Calculated properties

Compound & Space group & Case & observed & Theory & Remark & Result \\
\hline
ordered GeTe$_{0.25}$S$_{0.25}$Se$_{1.5}$ & P3m1, #156 & - & - & rVV10 & - & incompressibility 32 GPa \\
scandium oxysulfide & P6$_3$/mmc & - & - & r2SCAN & - & calculated energy gap 2.4 eV \\
In$_5$GaP$_6$ & P3m1 & - & - & AM05 & - & calculated direct band gap 0.462 eV \\
ordered PbSe$_{0.2}$Te$_{0.8}$ & C2/m & - & - & HSE06 & - & calculated energy gap 1.1 eV \\
Sr$_2$GaO$_3$H & I4mm & - & - & LDA & - & mean clamped-ion dielectric constant 4.175; directionally averaged long-wavelength refractive index 2.043; optical anisotropy Δn (n$_e$ − n$_o$) -0.001 \\
Y$_2$In$_2$BN$_5$ & R-3m & - & - & HSE06 & - & calculated density 6.877 g/cm³; average nearest-neighbor distance 2.254 Å; cell parameter a 3.279 Å; length of lattice vector c 37.98 Å; mean B-site bond distance (CN = 6) 2.099 Å \\
Na$_2$ScO$_6$Cl & R-3 & - & - & PBEsol & doubtful & ε$_s$ 35 \\
In2Ga2S3Se & R3m & +2% biaxial strain in the (0001) plane, other dimensions held & - & r2SCAN+D3(BJ) & - & calculated direct band gap 0.972 eV \\
Sr$_2$PdSn$_3$ & Cm & - & - & PBEsol & - & v$_L$ (polycrystal) 3.683 km s⁻¹; transverse elastic wave velocity in the polycrystal 2.041 km s⁻¹; Debye temperature Θ$_D$ from the average sound velocity 226.3 K \\
ordered Ba$_{0.2}$Sr$_{0.8}$ & R-3m & - & - & PBEsol & doubtful & 300 K lattice-scattering resistivity in the basal plane 45.61 uOhm cm; c-axis electron-phonon resistivity at 300 K 51.90 uOhm cm; electron-phonon coupling strength λ 0.198; conduction-electron mean free path at 300 K 9.549 nm \\
In$_2$Ga$_4$NP$_4$As & P1 & - & - & PET-OMAD-S+D3(BJ) (machine-learned potential) & - & atomic volume 20 Å³ per atom \\
ordered Mg$_{0.5}$Zn$_{0.5}$Zr$_2$ & P4/mmm & - & - & PBEsol & - & ρλ perpendicular to the c-axis 11.80 10⁻¹⁶ Ω m²; (ρλ)_c 20.98 10⁻¹⁶ Ω m²; Poisson's ratio (Voigt–Reuss–Hill average) 0.366; v$_L$ (polycrystal) 3.817 km s⁻¹; transverse elastic wave velocity in the polycrystal 1.755 km s⁻¹; Debye temperature Θ$_D$ from the average sound velocity 213.4 K \\
MoRuIrO6 & P3m1 & -0.5% biaxial strain in the (0001) plane & - & HSE06 & - & magnetic moment 0.2 Bohr magnetons per atom \\
LaGe2 & I41/amd & on the lattice of LaSi2 & unstrained LaGe2 (phase not stated): resistivity = 87 μΩ cm (298 K) & r2SCAN & - & minimum optical phonon frequency ω$_{min}$ at the Γ point (imaginary modes negative) 65.12 cm-1; 300 K lattice-scattering resistivity in the basal plane 35.50 uOhm cm; c-axis electron-phonon resistivity at 300 K 36.31 uOhm cm; electron-phonon coupling strength λ 0.709; conduction-electron mean free path at 300 K 4.610 nm \\
BaLaAuS$_3$ & Cmcm & - & - & PBEsol & - & incompressibility 53 GPa \\
ordered AsSbSe$_{0.5}$S$_{0.5}$Te$_{2}$ & P2/m, #10 & - & - & MGGAC & - & calculated energy gap 0.4 eV \\